compound  symmetry  system  functional  remark  result
non-crystalline Al2O3 with 7.2 surface OH groups per square nanometer  -  reaction [C2H3O2]* + Ru(tmm)(CO)3 → [C2H3O2]Ru(tmm)(CO)2* + CO (Ru(tmm)(CO)3 = tricarbonyl(trimethylenemethane)ruthenium) at a full inhibitor layer of acetic acid (bound by AcOH + OH* → C2H3O2* + H2O; 5.4 per nm²), less one molecule per cell,, 1.11 nm² periodic slab, gas held at 10 Pa  transition-state theory on r²SCAN+rVV10  not checked against measurements; an unconfirmed saddle; one patch of a glass that a learned potential made; the reference layer relaxed to a lower form; the slab has a lower form; with estimated vibrations  common logarithm of the net per-site reaction rate in s⁻¹ at 150 °C, competition from other reactions ignored -17.9; common logarithm of the net per-site reaction rate in s⁻¹ at 250 °C, competition from other reactions ignored -14.8; common logarithm of the net per-site reaction rate in s⁻¹ at 350 °C, competition from other reactions ignored -12.7
gas-phase dissociative electron attachment e⁻ + GaMe2(SMe) → GaMe2 + SMe⁻  -  -  PBE0-D3(BJ)//ωB97X-D3(BJ)  not checked against measurements  thermodynamic energy threshold E_thr at 0 K 1.82 eV
amorphous phase of In-Ga-Zn-O with 2:1:2 cation stoichiometry  -  O vacancy (charge +1)  r²SCAN  not checked against measurements; a learned potential made the glass; such forms are almost never the stable ones; some sites may ionize in a larger cell; some sites aren't minima in HSE06  standard deviation of the full EPR spectrum due to In, Ga and H hyperfine coupling, averaged over 24 sites 138.7 mT; total In, Ga and H hyperfine broadening of the ESR signal (1σ), lowest of 24 sites 25.3 mT; highest root-mean-square width of the overall ESR hyperfine envelope from In, Ga and H nuclei among 24 sites 482.0 mT; spread in overall ESR rms width from combined In, Ga and H hfs (1σ over 24 sites) 135.0 mT
wurtzite GaN  P63mc  O on N's site next to a vacancy of Ga, charge -1, spin 1/2, about C1 symmetry, nucleus: Ga with 4 N at 1.92 to 1.95 Å, 1.92 Å from the atom with the most spin  DD-PBE0 on HSE06 geometries  the isotropic part lacks core polarization  isotropic hf interaction constant a of ⁶⁹Ga -99.0 MHz; ⁶⁹Ga anisotropic hyperfine parameter b (A∥ = a + 2b) 0.91 MHz
amorphous phase of In-Ga-Zn-O with 2:2:1 cation stoichiometry  -  Ga atom (bonded to 4 O; 3.27 Å from the defect) at interstitial H (charge -1; as H on metal; nearest metals In at 1.7 Å, Ga at 2.5 Å, Ga at 2.6 Å, Ga at 3.3 Å and Ga at 3.3 Å)  LAK on r²SCAN geometries  such values missed their lab check; a learned potential made the glass; the structure isn't a minimum in HSE06; usually not the lowest form at this charge  ⁷¹Ga quadrupolar coupling constant C_Q 12.6 MHz
SiCl4 adsorbed on bare rutile-phase TiO2(110)  -  coverage 0.87 per nm², reacted: split into SiCl3 (on O and Ti) and Cl (on Ti), 1 Si-Cl bond opened  rev-vdW-DF2//r²SCAN+rVV10  not checked against measurements; depends on the slab's thickness; other products may be lower  energy of reactive adsorption from the gas phase, negative for exothermic adsorption -1.77 eV
the gas-phase dissociative ionization e⁻ + WH2Cl3 → WH2Cl2 + Cl⁺ + 2 e⁻  -  -  CCSD(T)//ωB97X-D3(BJ)  not checked against measurements; a structure keeps a stray imaginary mode  thermodynamic energy threshold E_thr at 0 K 16.46 eV
the gas-phase dissociative electron attachment e⁻ + AsMe2(SMe) → AsMe2 + SMe⁻  -  -  PBE0-D3(BJ)//ωB97X-D3(BJ)  not checked against measurements  thermodynamic energy threshold E_thr at 0 K 0.90 eV
(100) surface of TiN, initially bare, with 8.4 fluorine atoms added per square nanometer  -  recoil ejection of F from the surface, fluorine at the very top of the slab, attached through 1 F–Ti bond, recoiling perpendicularly outward, 0 K, 0.71 nm² cell  r²SCAN  not checked against measurements  rigid dissociation energy for loss of neutral F (no atoms relaxed) 5.78 eV
otherwise H-passivated (11-20) surface of 4H-SiC  -  band of the Si-H stretch of SiH bonded to three C (mixed with the Si-H stretch of SiH3 bonded to C; the lower in wavenumber of 2 such; 2 modes per cell) at the reacting site after the step SiH4(g) → SiH3* + H* (at two bonded surface atoms (bare Si and bare C)), A_cell = 1.1 nm²  rev-vdW-DF2  the product may have lower forms  intensity-weighted centroid of the harmonic frequencies 2092 cm-1
amorphous phase of In-Ga-Zn-O with 5:1:6 cation stoichiometry  -  In atom (bonded to 5 O at 2.09 to 2.48 Å), defect-free quenched configuration #4  r²SCAN  such values missed their lab check, which had only other elements; a learned potential made the glass  ¹¹⁵In NQCC (C_Q) 200 MHz; asymmetry parameter of the nuclear quadrupole interaction 0.72
gaseous BH3(SMe2)  -  name: (dimethyl sulfide)trihydridoboron  r²SCAN-D4//ωB97X-D3(BJ)  not checked against measurements  vertical ionization energy 9.78 eV; adiabatic ionization energy 8.88 eV
Cl⁺ fragment ion production via e⁻ + RuOCl2 → RuOCl + Cl⁺ + 2e⁻ in the gas phase  -  -  B2GP-PLYP-D3(BJ)//ωB97X-D3(BJ)  not checked against measurements; a ground state's spin is unsure  thermodynamic energy threshold E_thr at 0 K 16.63 eV
HCOO on CO-precovered Ru(0001) (9.8 CO/nm²)  -  lateral cell area: 1.02 nm²  RPBE//rev-vdW-DF2  the same calculation in rev-vdW-DF2 missed its lab check on clean surfaces  E_form (ref. H2O(g), CH4(g), H2(g)) 2.34 eV; adsorption energy relative to that on the clean surface (positive = destabilized) 0.78 eV
2H-MoS2 (P63/mmc) with P on 6.25% of the S sites (2.3×10²¹ cm⁻³)  -  bulk layered crystal, periodic array of neutral dopants, at the undoped r2SCAN+rVV10 lattice, no spin-orbit coupling  TASK on r²SCAN+rVV10 geometries  not checked against measurements  dopant-induced energy shift of the lowest-lying state split from the valence-band edge -0.640 eV; spectral weight (SW) of the lowest of the levels split from the top of the valence band 14 %; doping-induced shift of the second-lowest VBM-derived level 0.333 eV; Bloch spectral weight of the second level of the split VBM in order of increasing energy 81 %
reaction SiClOH* → SiOH* + Cl* on Ru/Si-terminated CsCl-type RuSi(110)  -  -  optB88-vdW//rev-vdW-DF2  not checked against measurements  ΔrE for separately adsorbed species 0.51 eV